DFT results

Crystal, Symmetry, System, Method, Remark, "Base-10 logarithm of the mass-action constant for pair formation at 100 °C (dilute solution, concentrations per host atom)", "Base-10 logarithm of the mass-action constant for pair formation at 400 °C (dilute solution, concentrations per host atom)"
Ru, P6₃/mmc, "defect pair formed by two off-centre Cl-on-Ru substitutionals, 96-atom host supercell", RPBE on rescaled r²SCAN geometries, "not checked against measurements; may include binding to the vacancy beside Cl; the two sharing one site, which wasn't tried, may be lower; only an order of magnitude, with no vibrational entropy", 14.5, 8.2
Mo, Im3̄m, "Ni_Mo-C_i pair, 108-atom host supercell", PBEsol on rescaled r²SCAN geometries, "not checked against measurements; the interaction reaches far, so further shells and periodic images may matter; only an order of magnitude, with no vibrational entropy", 16.0, 9.0